| Crystal | Symmetry | Theory | Hole effective mass (harmonic mean over directions) [m0] |
|---|---|---|---|
| SrCa2F6 | P-3m1 | DFT-PBE | 2.626 |